Computed values

Formula & Case & Theory & Remark & Result \\
\hline
a free-standing (-111) film of 5 cation layers cut from monoclinic (P21/c) ZrO2 & with 3 H2O taken up on each face per 44 Å² cell & r2SCAN+rVV10 & this method missed its lab check & γ_surf (mean of both faces, relative to the crystal and free H2O at 0 K) -0.1 J/m2; average adsorption energy E_ads per H2O molecule, referenced to the clean slab (negative if favourable) -1.327 eV \\
vacuum-separated HfO2 (010) slab containing 6 cation layers and constructed from the monoclinic structure (space group P21/c) & surface substitution 3 O → 2 N, coverage 1 per 26 Å² on each side & LDA on r2SCAN+rVV10 geometries & not checked against measurements & γ_surf (mean of both faces, relative to the crystal and free NH3 and H2O at 0 K) 5.4 J/m2; E − E_ref (ref.: bulk monoclinic P21/c with isolated NH3 and H2O at 0 K) 1481.6 meV per cation; reaction energy per 3 O replaced by 2 N in the bare film, consuming NH3 and releasing H2O (negative if favorable) 6.040 eV; abs(E_vac(top face) − E_vac(bottom face)) 0.00 eV \\
vacuum-separated Hf0.5Zr0.5O2 (001) slab containing 6 cation planes and constructed from the antipolar orthorhombic structure (space group Pbca) & orientation given for a 10.0 Å × 5.2 Å × 5.1 Å cell, alternating hafnium and zirconium planes, biaxial strain ε = +3%, bare surfaces & r2SCAN on r2SCAN+rVV10 geometries & not checked against measurements & γ_surf (mean of both faces, relative to the equally strained crystal) 1.7 J/m2; E_rel (ref. bulk m-phase, P21/c, at zero strain) 612.4 meV per cation; energy of the corresponding bulk at the same strain with respect to unstrained monoclinic (P21/c) bulk 118.6 meV per cation; abs(E_vac(top face) − E_vac(bottom face)) 0.00 eV \\